Crystal & Space group & Theory & Remark & Alloy formation enthalpy from the Pnma parent compounds CaF2 and CaH2 [meV atom⁻¹] \\
\hline
Ca2H3F & Pmc21 & SCAN & doubtful: it includes the strain energy of another functional's geometry & 13.99 \\
Ca4H3F5 & Pm, monoclinic & r2SCAN & - & 20.64 \\